First-principles data

Within HSE06 hybrid DFT, CdC6O4N10H8 (space group C2/c) is found to have a computed least direct gap of 5.74 eV.

As measured, Bi2MoO6 (Pca21) has a band gap of 2.7 eV (direct, approximate). Within HSE06 hybrid DFT, Bi2MoO6 (space group Cmce) is found to have a computed least direct gap of 1.08 eV and a computed band gap with spin-orbit coupling of 0.96 eV.

In experiments on AgAlO2 (orthorhombic β, Pna21), the band gap is 2.95 eV. AgAlO2 (space group P6_3/mmc) was studied in HSE06 hybrid DFT, where its computed least direct gap equals 4.09 eV and its computed band gap with spin-orbit coupling equals 2.84 eV.

Zn4OS3 (space group P-43m) was studied in HSE06 hybrid DFT, where its computed least direct gap equals 2.31 eV.